First-principles data

GaN(0001) with an F to top-Ga ratio of 3:4, recoil ejection of F from the surface, outermost F atom with 1 F-Ga bond to the surface, recoil along the outward surface normal, 1.05 nm² cell, 0 K by r²SCAN molecular dynamics (remark: not checked against measurements; from the kinematics of one elastic head-on hit from behind, so not a sputtering threshold) => kinematic minimum of the He ion energy for producing the threshold recoil 9.97 eV, kinematic minimum of the Ne ion energy for producing the threshold recoil 5.74 eV, kinematic minimum of the Ar ion energy for producing the threshold recoil 6.56 eV, kinematic minimum of the Kr ion energy for producing the threshold recoil 9.51 eV, kinematic minimum of the Xe ion energy for producing the threshold recoil 13.0 eV, electron beam energy at the knock-on threshold 47.4 keV